r2SCAN-D4/SMD//B3LYP-D4 predicts that the aqueous cleavage of the Si-O bond of Si(C2H5)(OH)2-OSiH3 (a cluster model of a low-k film or a silane's monolayer) by HF2⁻ (3 further explicit waters, etchant at 1 mol/L, associative path) (remark: this method missed its lab check; a lower path may exist) has a Gibbs free energy of activation ΔG‡ at 25 °C for the greatest climb from the reactants or any previously reached minimum of 56.3 kJ/mol and a log10 of the Eyring rate constant per bond (s⁻¹) at 25 °C and 1 M etchant of 2.9. PBE0-D3(BJ)/SMD//B3LYP-D4 predicts that the aqueous cleavage of the Si-O bond of Si(OH)2-O in the ring Si(OH)2O(Si(OH)2O)3 (a cluster model of SiO2) by water (3 further explicit waters, in pure water, associative path) (remark: this method missed its lab check) has a Gibbs free energy of activation ΔG‡ at 25 °C for the greatest climb from the reactants or any previously reached minimum of 86.9 kJ/mol and a log10 of the per-bond transition state theory rate in s⁻¹ at 25 °C in pure H2O of -2.4.